Computed values

When interstitial H in 4H-SiC (space group P63mc) (4H polytype, charge 0, spin 1/2, about C3v symmetry, nucleus: C with 4 Si at 1.88 to 1.89 Å, 3.83 Å from the atom with the most spin, mean of 3 alike) is calculated with r2SCAN on HSE06 geometries (remark: this charge is never the stable one; in a test radical the isotropic part was over 25% off the all-electron value), the isotropic ¹³C hyperfine coupling constant is 17.2 MHz and the anisotropic ¹³C HFC A_aniso (A∥ = A_iso + 2A_aniso) is 1.87 MHz.